Simulation summary

Q: What does r²SCAN give for Zr2GeO6 [C2/c, #15]?
A: The calculated band gap E_g is 4.58 eV.

Q: What does r²SCAN+rVV10 give for BeCN2 [P63cm, #185]?
A: The calculated band gap E_g is 2.63 eV.

Q: What does HSE06 give for YNb3O6 [P-62m, #189]?
A: The calculated band gap E_g is 1.93 eV.

Task: estimate the r²SCAN+rVV10 result for ZnSbCl7 [P-1, #2].
Answer: calculated band gap E_g 2.09 eV

Task: estimate the HSE06 result for InGa3Te8Cl12 [R32, #155].
Answer: calculated band gap E_g 1.98 eV

Q: What does HSE06 give for zinc metasilicate (ZnSiO3) [Cm, #8]?
A: The calculated band gap E_g is 5.21 eV.

Q: What does HSEsol give for ZnSb2Te4 [Fd-3m, #227]?
A: The calculated band gap E_g is 0.00 eV.

Q: What does r²SCAN+rVV10 give for ScAlP [Immm]?
A: The calculated band gap E_g is 0.00 eV.

Task: estimate the r²SCAN result for YRuVO6 [P-1, #2].
Answer: calculated band gap E_g 0.61 eV

Q: What does r²SCAN+rVV10 give for HgIn2Te3I2 [C2]?
A: The calculated band gap E_g is 1.43 eV.

Q: What does r²SCAN give for Pd6C [C2/m]?
A: The calculated band gap E_g is 0.00 eV.

Task: estimate the HSE06 result for dicopper sulfide (Cu2S) [Cmc21, #36].
Answer: calculated band gap E_g 1.76 eV
In experiments on Cu2S (P21/c), the band gap is 1.2 eV (indirect).